Task: estimate the r2SCAN meta-GGA result for Re_Mg in MgO (net charge -1 e) (remark: such values missed their lab check).
Answer: initial-state O 1s core-level binding-energy shift relative to the perfect crystal, averaged over 6 atoms 2.3 Å from the defect center -0.33 eV and initial-state O 1s core-level binding-energy shift relative to the perfect crystal, averaged over 2 atoms 4.7 Å from the defect center -0.35 eV

Q: What does r2SCAN meta-GGA give for Li on Ga's site next to a vacancy of O in β-Ga2O3 in C2/m (charge -2, on the O site with 3 Ga at 1.84 to 1.94 Å and the Ga site with 6 O at 1.94 to 2.07 Å) (remark: such values missed their lab check)?
A: The initial-state O 1s core-level binding-energy shift relative to the perfect crystal, averaged over 2 atoms 2.3 Å from the defect center is -1.56 eV, the initial-state O 1s core-level binding-energy shift relative to the perfect crystal, averaged over 2 atoms 2.4 Å from the defect center is -1.29 eV, the initial-state ΔE_B(O 1s), defective minus perfect crystal, for a single atom 3.0 Å from the defect centre (lower signed value of 2 site types there) is -1.37 eV, the initial-state ΔE_B(O 1s) w.r.t. perfect crystal (one atom at r = 3.0 Å from defect center, higher-valued of 2 site types at this r) is -0.49 eV, the initial-state O 1s core-level binding-energy shift relative to the perfect crystal, averaged over 2 atoms 3.1 Å from the defect center is -0.70 eV and the initial-state O 1s core-level binding-energy shift relative to the perfect crystal, averaged over 2 atoms 3.7 Å from the defect center is -0.80 eV.

Q: What does r2SCAN meta-GGA give for the (Sr_Hf–Ta_Hf) defect complex in ordered Hf0.5Zr0.5O2 in Pc (polar o-phase, (001) planes stacked Hf/Zr/Hf/Zr, q = -1) (remark: such values missed their lab check)?
A: The O 1s XPS binding energy shift from the pristine host (initial-state approximation, one atom 1.0 Å away from the defect center) is 0.25 eV, the O 1s XPS binding energy shift from the pristine host (initial-state approximation, one atom 2.3 Å away from the defect center) is -0.49 eV, the initial-state ΔE_B(O 1s), defective minus perfect crystal, for a single atom 2.5 Å from the defect centre (lower signed value of 2 site types there) is -0.71 eV, the initial-state ΔE_B(O 1s) w.r.t. perfect crystal (one atom at r = 2.5 Å from defect center, higher-valued of 2 site types at this r) is 0.17 eV, the initial-state ΔE_B(O 1s), defective minus perfect crystal, for a single atom 2.6 Å from the defect centre (lower signed value of 2 site types there) is -0.12 eV and the initial-state ΔE_B(O 1s) w.r.t. perfect crystal (one atom at r = 2.6 Å from defect center, higher-valued of 2 site types at this r) is 0.22 eV.

Task: estimate the r2SCAN meta-GGA result for the (Ga_Zr–Ga_Zr) defect complex in monoclinic O2Zr in P2_1/c (net charge 0 e) (remark: such values missed their lab check).
Answer: O 1s XPS binding energy shift from the pristine host (initial-state approximation, one atom 5.0 Å away from the defect center) 0.34 eV and O 1s XPS binding energy shift from the pristine host (initial-state approximation, one atom 5.2 Å away from the defect center) 0.07 eV